Li2HfO3 in C2/c by HSE06 → formation energy -2.87 eV per atom; vs experiment: formation enthalpy = -1774 kJ/mol, or -3.0644 eV/atom (monoclinic, 298 K)
monoclinic Na5C2H3Cl5 in P2/m, without spin polarization by r²SCAN → formation energy -1.42 eV per atom
orthorhombic InScBa2O5 in Ima2 by LDA → formation energy -2.94 eV per atom
monoclinic AlNa2H5 in C2/c by r²SCAN → formation energy -0.22 eV per atom
PtP2S6 in C2 by vdW-DF3-opt2 → formation energy -0.25 eV per atom
Cs4PbCl6 in R-3c by r2SCAN+rVV10 → formation energy -2.11 eV per atom
Rb2SnOF4 in P4/mmm by r2SCAN+rVV10 → formation energy -2.79 eV per atom
LaAcMg4 in F-43m by r²SCAN → formation energy -0.15 eV per atom
FeVO4 in Cmcm by r2SCAN+U → formation energy -2.07 eV per atom; vs experiment: FeVO4 (P-1): formation enthalpy = -277.72 kcal/mol (298 K)
rhombohedral InY3O6 in R3, without spin polarization by r²SCAN → formation energy -3.34 eV per atom
Ca12MgO13 in R-3 by r2SCAN+rVV10 → formation energy -3.23 eV per atom
monoclinic SbAsO4 in P21/m by r²SCAN → formation energy -1.36 eV per atom
orthorhombic Al5CuNd3 in Pmma by r²SCAN → formation energy -0.48 eV per atom
trigonal Ca4Li2O5 in P-3m1 by r²SCAN → formation energy -2.87 eV per atom
Sc2Au in Pnma by r²SCAN → formation energy -0.71 eV per atom
tetragonal Rh2Mg2U in I4/mmm by r²SCAN → formation energy -0.48 eV per atom